Simulation summary

We ran r2SCAN on As2O8TlY [I-4m2] and found that its nearest-neighbour As–O distance is 1.69 Å, its nearest-neighbour Y–O distance is 2.30 Å and its nearest-neighbour Tl–O distance is 2.32 Å.

We ran r2SCAN on Ag2Mo2O11Se2 [C2/c] and found that its energy above hull (E_hull) is 0.0 meV/atom, its atomization energy per atom is 4.44 eV/atom and its density ρ is 5.29 g/cm3.